DFT results

Q: What does scalar-relativistic Hartree-Fock give for the Sb + Bi system (two neutral atoms in free space) (lowest electronic state found, relative to the separated-atom limit) (remark: not checked against measurements; lacks spin-orbit coupling, which matters here)?
A: The E_int at R = 2 Å is 5.896 eV, the E_int at R = 2.2 Å is 2.065 eV and the E_int at R = 2.4 Å is 0.384 eV.

Q: What does r2SCAN+rVV10 give for H2O on clean β-Si3N4(10-10) (associative (non-dissociative) adsorption at 0.76 nm⁻²)?
A: The shortest adsorbate–surface O–Si distance is 1.87 Å and the largest adsorption-induced change in O-H bond length is 0.011 Å.

Q: What does r2SCAN ΔSCF give for an O atom (of a hydroxyl; neighbours In at 2.12 Å (which has 6 O), In at 2.23 Å (5 O), In at 2.58 Å (5 O); H at 0.978 Å; 0.98 Å from the defect) at interstitial H (charge -1; as a hydroxyl; nearest metals Ga at 2.4 Å, In at 2.6 Å, In at 2.7 Å, Ga at 2.7 Å and Ga at 2.9 Å) in low-density amorphous InGaZnO4 (5.53 g/cm³) (remark: a learned potential made the glass; metals trap two of the electrons, and in HSE06 such forms are almost never as stable as charge +1; without the cell's charged background, about 0.2 eV higher per unit of positive charge)?
A: The XPS chemical shift ΔEb of the O 1s level relative to its mean in the defect-free film is 0.63 eV.

Task: estimate the GGA-PBEsol result for HfO2 (P21/c) (baddeleyite structure, axes a < b < c, β = 100°, in tension along [10-1], other stresses relaxed).
Answer: true axial stress σt under 1% tensile strain 1.56 GPa, true axial stress σt under 2.5% tensile strain 4.06 GPa, true axial stress σt under 5% tensile strain 8.53 GPa, true axial stress σt under 7.5% tensile strain 13.0 GPa, true axial stress σt under 8.8% tensile strain 15.1 GPa and true axial stress σt under 10% tensile strain 17.0 GPa

Q: What does ωB97M-V//ωB97X-D3(BJ) give for Os(OH)3⁻(g) → Os(OH)2(g) + OH⁻(g) (remark: not checked against measurements; includes a large, rough spin-orbit shift; a ground state's spin is unsure)?
A: The dissociation energy at 0 K is 2.82 eV.

Task: estimate the r²SCAN result for an O atom (bonded to 3 Ga; 3.94 Å from the defect) at interstitial H (charge -1; as H on metal; nearest metals In at 1.8 Å, Ga at 1.9 Å, Ga at 3.2 Å, In at 3.3 Å and Ga at 3.7 Å) in amorphous In-Ga oxide (In:Ga = 1:2) (remark: not checked against measurements; a learned potential made the glass; usually not the lowest form at this charge; without the cell's charged background, about 0.2 eV higher per unit of positive charge; with the core hole its sign may differ).
Answer: initial-state O 1s core-level shift (CLS) from the mean O binding energy in the defect-free film 0.46 eV and ΔEB(O 1s, initial state) with respect to the same site in the defect-free cell -0.15 eV

Q: What does ωB97X-D3(BJ) give for gaseous SiCpCl (name: chloro(cyclopentadienyl)silicon)?
A: The ZPE correction is 2.346 eV.

Q: What does LC-ωPBE-D3(BJ)/SMD//B3LYP-D4 with no outer waters give for the aqueous conversion of [Ru(C6H4O2)2(H2O)2]⁻ (octahedral, doublet, ligand bound by 4 phenolic O) to [Ru(C6H4O2)(C6H5O2)(OH)(H2O)2]⁻ (octahedral, doublet, ligand bound by 3 phenolic O, protonated at phenolic O) (balanced by liquid water; ligand, in any protonation state: catecholate) (remark: not checked against measurements)?
A: The change in standard Gibbs free energy at 25 °C is 24.6 kJ/mol.